Computed values

Compound, Space group, Case, Method, Result
TiZnGa2, P4/mmm, -, DFT (r2SCAN), density 7.07 g/cm^3; decomposition energy ΔEd (compound minus competing phases) -8 meV atom⁻¹; cohesive energy 3.37 eV per atom; DOS at EF 0.26 per eV per atom
Na2MgHfTe4, P2/m, -, DFT (r2SCAN), density 5.45 g/cm^3; decomposition energy ΔEd (compound minus competing phases) 23 meV atom⁻¹; cohesive energy 3.49 eV per atom
Li6MgHfO6, R3, -, DFT (r2SCAN), density 4.27 g/cm^3; decomposition energy ΔEd (compound minus competing phases) 55 meV atom⁻¹; cohesive energy 4.99 eV per atom
DyICl2, C2/m, -, optB86b-vdW, density 4.40 g/cm^3; decomposition energy ΔEd (compound minus competing phases) 31 meV atom⁻¹
MgRu3, P-3m1, -, DFT (r2SCAN), density 9.34 g/cm^3; cohesive energy 5.06 eV per atom; DOS at EF 0.675 per eV per atom
Cd4Te3Se, P63mc, -, DFT (r2SCAN), density 5.64 g/cm^3; decomposition energy ΔEd (compound minus competing phases) 9 meV atom⁻¹; cohesive energy 2.31 eV per atom
CaRh5In4, C2/m, -, DFT-PBEsol, density 10.16 g/cm^3; decomposition energy ΔEd (compound minus competing phases) -7 meV atom⁻¹; DOS at EF 0.19 per eV per atom
KHf8B18, P6/mmm, -, DFT (r2SCAN), density 9.87 g/cm^3; decomposition energy ΔEd (compound minus competing phases) 46 meV atom⁻¹; cohesive energy 6.96 eV per atom; DOS at EF 0.11 per eV per atom
Ba5In2Hf2O11F2, I4/mmm, -, DFT (r2SCAN), density 7.14 g/cm^3; cohesive energy 5.94 eV per atom
Ti2Bi, I4/mmm, spin-restricted, r2SCAN+rVV10, density 8.39 g/cm^3; cohesive energy 4.34 eV per atom; DOS at EF 1.03 per eV per atom
CdScTeS, I4/mmm, -, DFT (r2SCAN), density 4.54 g/cm^3; decomposition energy ΔEd (compound minus competing phases) 322 meV atom⁻¹; cohesive energy 3.64 eV per atom; DOS at EF 0.31 per eV per atom
LaPtThN3, P-1, -, DFT (r2SCAN), density 10.85 g/cm^3; decomposition energy ΔEd (compound minus competing phases) 44 meV atom⁻¹; cohesive energy 6.29 eV per atom; DOS at EF 0.03 per eV per atom
SrCu3O4, Pm-3n, -, r2SCAN+U, density 6.20 g/cm^3
Ca6C9H9Br10Cl2, P-3, -, DFT (r2SCAN), density 2.71 g/cm^3; decomposition energy ΔEd (compound minus competing phases) 32 meV atom⁻¹; cohesive energy 4.51 eV per atom
PdRuTe4, P21/c, -, r2SCAN+rVV10, density 8.55 g/cm^3; decomposition energy ΔEd (compound minus competing phases) 50 meV atom⁻¹; cohesive energy 3.86 eV per atom; DOS at EF 0.71 per eV per atom
Y3BiO7, Pnma, -, DFT (r2SCAN), density 6.42 g/cm^3; decomposition energy ΔEd (compound minus competing phases) 49 meV atom⁻¹; cohesive energy 6.09 eV per atom
Sc2AlC MAX phase, -, -, DFT-PBEsol, density 3.11 g/cm^3; decomposition energy ΔEd (compound minus competing phases) 127 meV atom⁻¹; DOS at EF 0.55 per eV per atom
La8Ti7IrNb7WO48, P1, -, r2SCANh, density 5.96 g/cm^3
Mg4PoSe3, Pmn21, -, r2SCAN+rVV10, density 3.98 g/cm^3; decomposition energy ΔEd (compound minus competing phases) 29 meV atom⁻¹; cohesive energy 3.49 eV per atom
Ti3N4, P63/m, -, DFT (r2SCAN), density 3.99 g/cm^3; decomposition energy ΔEd (compound minus competing phases) 182 meV atom⁻¹; cohesive energy 6.26 eV per atom
AgMnF9, P-3, -, r2SCAN+rVV10, density 4.20 g/cm^3; cohesive energy 2.92 eV per atom
RbPb26Se26F, I4mm, -, HSEsol, density 8.17 g/cm^3; decomposition energy ΔEd (compound minus competing phases) 22 meV atom⁻¹
MnPt, Pnma, -, DFT (r2SCAN), density 14.01 g/cm^3; decomposition energy ΔEd (compound minus competing phases) 122 meV atom⁻¹; cohesive energy 5.09 eV per atom; DOS at EF 0.37 per eV per atom
MgCo8Al7, Pm-3m, -, DFT (r2SCAN), density 6.21 g/cm^3; decomposition energy ΔEd (compound minus competing phases) 37 meV atom⁻¹; cohesive energy 4.48 eV per atom; DOS at EF 0.19 per eV per atom
SrZn3S4, I-42m, -, r2SCAN+rVV10, density 4.10 g/cm^3; cohesive energy 3.60 eV per atom
RbNaCaLu4O8, P2/c, -, DFT (r2SCAN), density 6.85 g/cm^3; decomposition energy ΔEd (compound minus competing phases) 26 meV atom⁻¹; cohesive energy 6.22 eV per atom
Sc3TaC2NBr, P63mc, -, DFT (r2SCAN), density 6.48 g/cm^3; cohesive energy 6.45 eV per atom; DOS at EF 0.302 per eV per atom
HAs3O8, P1, -, r2SCAN+D4, density 3.99 g/cm^3; decomposition energy ΔEd (compound minus competing phases) 29 meV atom⁻¹
Sc2ZrTlP2Se2, R-3m, -, DFT (r2SCAN), density 5.72 g/cm^3; decomposition energy ΔEd (compound minus competing phases) 20 meV atom⁻¹; cohesive energy 4.98 eV per atom; DOS at EF 0.19 per eV per atom
Zr2MoAl3, P63/mmc, -, DFT (r2SCAN), density 5.54 g/cm^3; decomposition energy ΔEd (compound minus competing phases) 43 meV atom⁻¹; cohesive energy 5.09 eV per atom; DOS at EF 0.42 per eV per atom
SbB4As3O16, I-4, -, DFT (r2SCAN), density 3.77 g/cm^3; decomposition energy ΔEd (compound minus competing phases) 50 meV atom⁻¹; cohesive energy 5.19 eV per atom
CaCdO2, R-3m, -, DFT (r2SCAN), density 5.75 g/cm^3; decomposition energy ΔEd (compound minus competing phases) 1 meV atom⁻¹; cohesive energy 4.46 eV per atom